Computed values

According to r²SCAN+rVV10, Ni2 Rh1 W1 (No. 123) has a volume of 12.4 Å³/atom. At the r2SCAN level, Ga2 Ir2 Mg1 (No. 127) shows a volume of 15.1 Å³/atom. According to HSE06+D3, C2H6Hg (P21/c) (at 1 GPa) has a volume of 10.2 Å³/atom. According to HSE12, Nb1 Pd1 Si1 (No. 62) (biaxial ε_∥ = -1%, (001) plane) has a volume of 14.7 Å³/atom. According to SevenNet-l3i5 (machine-learned potential), C2 Hf4 In1 Sb1 (No. 187) (at p = 5 GPa) has a volume of 17.1 Å³/atom. At the SevenNet-0 (machine-learned potential) level, WCrNi6 (Pmm2) (-1% uniaxial strain along [010]) shows a volume of 11.5 Å³/atom. According to r²SCAN+rVV10, F2 Fe2 O4 Sr3 (No. 139) has a volume of 13.7 Å³/atom. At the r²SCAN+D3(BJ) level, Be1 Cd1 O4 Sn1 (No. 82) shows a volume of 13.3 Å³/atom.